Computed values

With LDA on r2SCAN+rVV10 geometries, we obtain for a P4mm BaTiO₃(001) ferroelectric capacitor with SrO-terminated SrRuO₃(001) top and bottom electrodes in short circuit (monodomain ferroelectric of 17 cation planes with TiO₂ terminations, biaxially strained by -3%, cubic-perovskite-type SrRuO₃ epitaxially strained to it, atomically sharp interfaces) (remark: the same calculation in r2SCAN+rVV10 missed its lab check; sensitive to spin; carriers spilled into the film in r2SCAN+rVV10, so barriers and fields reflect a pinned band edge, not the interface; includes any change in the interface's bonding) a change in the electron barrier on polarization switching (pointing away from the electrode minus toward it) of 1.27 eV.